We ran r2SCAN ΔSCF on an In atom (neighbours O at 2.08, 2.09 and 2.16 Å; H at 1.73 Å; nearest metal In at 3.35 Å; 1.73 Å from the defect) at an O vacancy holding one H (charge +1; as H on metal; the missing O was bonded to 4 In; nearest metals In at 2.0 Å, In at 2.5 Å, In at 2.6 Å, In at 3.4 Å and In at 4.2 Å) in a-InGaZnO (In:Ga:Zn = 10:1:1) (remark: not checked against measurements; a learned potential made the glass; without the cell's charged background, about 0.2 eV higher per unit of positive charge) and found that its EB(In 3d) − ⟨EB(In 3d, defect-free film)⟩ is 0.43 eV.
We ran harmonic transition-state theory on rev-vdW-DF2 on the cleavage of adsorbed N2H4 into 2 surface-bound NH2 fragments on the (211) surface of iridium already carrying 1.6 acetylacetonate groups per square nanometer (1.82 nm² cell, acac: acetylacetonate) (remark: this method missed its lab check on clean surfaces' barriers; the layer has a lower arrangement that the search missed; the layer rearranges into a higher form than its reference, and a lower one may exist; the search may have missed a lower arrangement of the layer; any barrier to entering the layer is left out) and found that its log10(sr) at 300 °C, with sr the reactive sticking coefficient without blocking by the layer is 0.0.
When a complex of Ga-site Ca and Ga-site Mn (Ca_Ga–Mn_Ga) in alpha-gallium nitride (total magnetic moment 4 μB for q = -1 and 5 μB for q = -2) is calculated with HISS (remark: the pair isn't bound at some charges; this method missed its lab check), the (-1/-2) thermodynamic transition level above the valence band edge is 2.54 eV and the (-1/-2) thermodynamic transition level below the conduction band edge is 1.52 eV.
When V_O+H+F near the interface of amorphous SiO2 on amorphous InGaZnO4 (in the amorphous SiO2, 1.6 Å away from interface 1) is calculated with HISS (remark: one site in one model; includes a wider rearrangement of the stack; not checked against measurements), the passivation energy E_pass with H2 and F2 molecules as atom reservoirs, negative for exothermic, at mid-gap EF of amorphous InGaZnO4 is -5.79 eV and the energy of passivation by HF (exothermic if negative), Fermi level at gap centre of amorphous InGaZnO4 is -2.75 eV.
We ran PBEsol on r2SCAN geometries on the recoil ejection of F from the surface of fluorinated monoclinic ZrO2(-111), with 18.0 F per nm² (kick along the outward normal to the F atom, which has 2 F-Zr bonds to the surface and lies 0.86 Å below the highest atom, 1.33 nm² cell at 0 K) (remark: not checked against measurements) and found that its unrelaxed removal energy of neutral F (all atoms fixed) is 7.14 eV.
When O-site C (C_O) in tetragonal rutile tin dioxide (charge +3, spin 1/2, about C1 symmetry, nucleus: Sn with 4 O at 1.96 to 2.12 Å and 1 C at 2.18 Å, 2.18 Å from the atom with the most spin) is calculated with PBEsol on HSE06 geometries (remark: this charge is never the stable one; a lower, rearranged state exists; the isotropic part lacks core polarization), the isotropic ¹¹⁹Sn hyperfine coupling constant A_iso is -2809 MHz and the ¹¹⁹Sn dipolar hyperfine coupling T (A∥ = a_iso + 2T) is -70.6 MHz.
We ran r2SCAN+rVV10 on rescaled r2SCAN geometries on an Ar interstitial defect (Ar_i) in tungsten (W) (space group Im-3m, no. 229) (in equilibrium with argon at 1 bar, assuming no compound precipitates) (remark: not checked against measurements; the small cell strains the interstitial, raising its energy) and found that its log10 of the equilibrium concentration of dissolved Ar in atoms per host atom at 100 °C is -214.3, its log10 of the equilibrium concentration of dissolved Ar in atoms per host atom at 400 °C is -121.8 and its log10 of the equilibrium concentration of dissolved Ar in atoms per host atom at 800 °C is -78.9.
We ran LC-ωPBE on trivalent Si center back-bonded to two Si atoms and one O atom near the Si(001)/Al2O3 interface (0.6 Å into the Si from interface 1, the upper (001) face of Si against Al2O3, total charge 0, reaction: Si• + H2S → Si-SH + H) (remark: one path at one site in one model; the bonds that change differ from those named; the released atom ends up bonded, not free; only one step of a longer route, starting from an intermediate; not checked against measurements) and found that its reverse energy barrier is 0.45 eV.